Computed values

Task: estimate the HSE06 (relaxed in HSE06) result for fluorine incorporated in place of oxygen in the amorphous InGaZnO4 network (O site originally coordinated by three In atoms at 2.05, 2.06 and 2.12 Å) (remark: a learned potential made the glass; not checked against measurements; one site in one model).
Answer: Fermi level, counted upwards from the conduction band minimum, at which the ion takes two electrons and parts into a neutral O vacancy and a distant ion (charge +1) 0.37 eV